Simulation summary

CuRuHf2 in #225, uniaxial strain ε = +1.6% along [110]; HSE06; electronic DOS in a window of about ±0.2 eV centered on the Fermi energy 0.501 states/eV per atom; average Fermi velocity 4.103 10⁵ m/s; strain-induced change in total energy 2.302 meV per atom; axial stress under uniaxial loading (tensile positive) 2.628 GPa